Simulation summary

[r2SCAN + harmonic transition-state theory] NbB2 (space group P6/mmm), H migration by the interstitial mechanism, no tunneling, direction unspecified (remark: not checked against measurements; the real crystal is probably full of vacancies, unlike this ideal one; most of the impurity would be trapped at vacancies, so a measured diffusivity would be lower): diffusion coefficient ratio D(²H)/D(¹H) at 100 °C = 0.78, diffusion coefficient ratio D(²H)/D(¹H) at 400 °C = 0.76, diffusion coefficient ratio D(²H)/D(¹H) at 800 °C = 0.73